Ag2BeGeSe4 (I-4), selenium antisite on the germanium site, in the growth that favours it most; r2SCAN with HSE06 band edges (remark: further charges may be stable); formation energy with Fermi level at valence band top (charge 0): 1.58 eV; formation energy with Fermi level at valence band top (charge -1): 2.85 eV; formation energy with Fermi level at valence band top (charge -2): 4.40 eV
K2ZrSi3O9 (P63/m), O vacancy, site 6h at 0.48 0.39 0.25, in the growth that favours it most; r2SCAN with HSE06 band edges; formation energy with Fermi level at valence band top (charge +2): -4.96 eV; formation energy with Fermi level at valence band top (charge +1): -1.72 eV; formation energy with Fermi level at valence band top (charge 0): 1.16 eV; formation energy with Fermi level at valence band top (charge -1): 7.71 eV; formation energy with Fermi level at valence band top (charge -2): 14.56 eV
Al4TiO8 (C2/m), aluminum vacancy, site 4i at 0.46 0 0.29, in the growth that favours it most; r2SCAN with HSE06 band edges; formation energy with Fermi level at valence band top (charge +3): 2.51 eV; formation energy with Fermi level at valence band top (charge -2): 7.79 eV; formation energy with Fermi level at valence band top (charge -3): 9.86 eV
InGa2Te3 (C2/m), F on Te's site, site 4i at 0.47 0 0.68, in the growth that favours it most; r2SCAN+rVV10 with HSE06 band edges (remark: further charges may be stable); formation energy with Fermi level at valence band top (charge +1): 0.70 eV; formation energy with Fermi level at valence band top (charge 0): 1.33 eV; formation energy with Fermi level at valence band top (charge -1): 1.85 eV
Ba2TiS4 (Pnma), titanium-site niobium, in the growth that favours it most; r2SCAN+rVV10 with HSE06 band edges (remark: further charges may be stable); formation energy with Fermi level at valence band top (charge +1): -1.25 eV; formation energy with Fermi level at valence band top (charge 0): 0.98 eV; formation energy with Fermi level at valence band top (charge -1): 3.97 eV
InAl3P4 (P-43m), indium-site magnesium, in the growth that favours it most; r2SCAN with HSE06 band edges; formation energy with Fermi level at valence band top (charge +1): 2.35 eV; formation energy with Fermi level at valence band top (charge 0): 1.61 eV; formation energy with Fermi level at valence band top (charge -1): 1.75 eV
skutterudite Co2Ge3S3 (R-3), Cl on S's site, site 18f at 0.05 0.45 0.1, in the growth that favours it most; r2SCAN with HSE06 band edges (remark: further charges may be stable); formation energy with Fermi level at valence band top (charge +1): 0.80 eV; formation energy with Fermi level at valence band top (charge 0): 1.94 eV
tetragonal zircon BiVO4 (I41/amd), N on O's site, in the growth that favours it most; r2SCAN with HSE06 band edges; formation energy with Fermi level at valence band top (charge +1): 2.81 eV; formation energy with Fermi level at valence band top (charge 0): 3.53 eV; formation energy with Fermi level at valence band top (charge -1): 4.71 eV